DFT results

Compound & Case & Functional & Remark & Result \\
\hline
beta-silicon nitride & nearest-neighbor Mg_Si–V_N pair, q = -1, N site (3 × Si, 1.73 Å) & r²SCAN & the vacancy's electrons may be shared out unevenly & average Bader charge of 2 N atoms 3.1 Å from the defect center -2.30 e; average Bader charge of 2 N atoms 3.4 Å from the defect center -2.31 e; Si Bader charge (one atom, 3.4 Å from the defect center) 3.08 e; N Bader charge (one atom, 3.6 Å from the defect center) -2.31 e; average Bader charge of 2 Si atoms 3.7 Å from the defect center 3.08 e \\
C at the coherent Ir(111)/Ru(0001) interface & interfacial solute density of one atom per 0.77 nm², 1:1 surface cells in coincidence at 0°, ruthenium layer strained by 0.5% and 0.5% & r²SCAN & not checked against measurements; an idealized interface, with no sites tried inside the Ru; the conductor would break within itself first & free-surface segregation energy from an interstitial site in bulk Ir (negative if bound) (solute on the Ru fracture surface) -2.74 eV \\